Calculated properties

[PBE0-D3(BJ)] gaseous Sc(OtBu)3: d_Sc-O (central atom-ligand bond) = 1.871 angstrom, central Sc atomic charge from intrinsic atomic orbitals = 1.41 e, Bader charge of the central Sc atom = 2.10 e
[ωB97X-D3(BJ)] gaseous Sc(OMe)2⁺, singlet, cation of: dimethoxoscandium: Sc–O distance (center to ligand) = 1.791 angstrom, bond angle ∠(O–Sc–O) = 120 °
[B3LYP-D4/C-PCM] intermediate that forms as HCl cleaves the Sc–O bond of an aqueous Sc(OH)2(H2O)-OSc(OH)2(H2O) cluster representing Sc2O3, 3 further explicit waters, etchant at 1 mol/L, its parts already together, a path on which the metal first binds the new group; at this point: with the bond whole and a new group other than water on the metal: r(Sc–O_leaving) = 2.101 angstrom, new-bond length d(Sc–Cl) = 2.608 angstrom, angle between the newly bound group and the leaving group at the reaction center = 91 °
[ωB97X-D3(BJ)] gaseous Sc(OMe)⁻, doublet, anion of: methoxoscandium: Sc–O separation = 1.931 angstrom
[ωB97X-D3(BJ)] gaseous ScOCl⁺, doublet, cation of: chlorooxoscandium: Sc–O separation = 1.842 angstrom, Sc–Cl separation = 2.182 angstrom, ∠Cl–Sc–O = 109 °
[B3LYP-D4/C-PCM] 2nd TS of Sc-O scission in Sc2O3 wet etching (etchant H3PO4, water solvent, cluster model Sc(OH)2(H2O)-OSc(OH)2(H2O)), 3 further explicit waters, etchant at 1 mol/L, a path on which the metal first binds the new group; at this point: Sc-O breaks: r(Sc–O_leaving) = 3.075 angstrom, imaginary frequency magnitude = 98 cm^-1
[B3LYP-D4/C-PCM] 2nd intermediate in Sc-O cleavage with HF2⁻(aq) as the etching species and the Sc(OH)2(H2O)-OSc(OH)2(H2O) cluster standing in for Sc2O3, 3 further explicit waters, etchant at 1 mol/L, a path on which the metal first binds the new group; at this point: with the bond whole and a new group other than water on the metal: r(Sc–O_leaving) = 2.138 angstrom
[B3LYP-D4/C-PCM] transition state in the aqueous cleavage of the Sc-O bond of Sc(OH)2(H2O)-OSc(OH)2(H2O) (a cluster model of Sc2O3) by acid hydrolysis with H3O⁺, 3 further explicit waters, etchant at 1 mol/L, hydrolysis; at this point: Sc-O breaks: r(Sc–O_leaving) = 3.027 angstrom, imaginary frequency magnitude = 94 cm^-1
[B3LYP-D4/C-PCM] transition state in the aqueous cleavage of the Sc-O bond of ScF2(H2O)-OSc(OH)2(H2O) (a cluster model of Sc2O3) by acid hydrolysis with H3O⁺, 3 further explicit waters, etchant at 1 mol/L, hydrolysis; at this point: Sc-O breaks: r(Sc–O_leaving) = 3.033 angstrom, imaginary frequency magnitude = 100 cm^-1
[B3LYP-D4/C-PCM] the first intermediate in the aqueous cleavage of the Sc-O bond of Sc(OH)F(H2O)-OSc(OH)2(H2O) (a cluster model of Sc2O3) by HCl, 3 further explicit waters, etchant at 1 mol/L, its parts already together, a path on which the metal first binds the new group; at this point: with the bond whole and a new group other than water on the metal: r(Sc–O_leaving) = 2.117 angstrom, new-bond length d(Sc–Cl) = 2.510 angstrom, angle between the newly bound group and the leaving group at the reaction center = 165 °
[B3LYP-D4/C-PCM] first intermediate in the aqueous cleavage of the Sc-O bond of Sc(OH)2(H2O)-OSc(OH)2(H2O) (a cluster model of Sc2O3) by H2O2 (keeping its O-O bond), 3 further explicit waters, etchant at 1 mol/L, a path on which the metal first binds the new group; at this point: with the bond whole and a new group other than water on the metal: r(Sc–O_leaving) = 2.157 angstrom
[ωB97X-D3(BJ)] the gas-phase protolysis ScCl3 + H2O2 → Sc(OOH)Cl2 + HCl: length of the newly formed Sc–O bond in the first product = 1.94 angstrom, Mayer bond order (MBO) of the newly formed Sc–O bond in the first product = 1.21, Hirshfeld charge q(Sc) in the first product = 0.67 e, length of the newly formed H–Cl bond in the second product = 1.28 angstrom, Mayer bond order of the new H-Cl bond in the second product = 0.99
[B3LYP-D4/C-PCM] TS2 for Sc–O cleavage in Sc(OH)F(H2O)-OSc(OH)2(H2O) (Sc2O3 cluster model) by HF + H3O⁺ in water, 3 further explicit waters, etchant at 1 mol/L, its parts already together, a path on which the metal first binds the new group; at this point: Sc-O breaks: r(Sc–O_leaving) = 3.140 angstrom, imaginary frequency magnitude = 68 cm^-1
[B3LYP-D4/C-PCM] the second transition state in the aqueous cleavage of the Sc-O bond of Sc(OH)F(H2O)-OSc(OH)2(H2O) (a cluster model of Sc2O3) by H3PO4, 3 further explicit waters, etchant at 1 mol/L, a path on which the metal first binds the new group; at this point: H transfer: r(Sc–O_leaving) = 2.383 angstrom, imaginary frequency magnitude = 840 cm^-1
[B3LYP-D4/C-PCM] intermediate that forms as HF cleaves the Sc–O bond of an aqueous Sc(OH)F(H2O)-OSc(OH)2(H2O) cluster representing Sc2O3, 3 further explicit waters, etchant at 1 mol/L, a path on which the metal first binds the new group; at this point: with the bond whole and a new group other than water on the metal: r(Sc–O_leaving) = 2.137 angstrom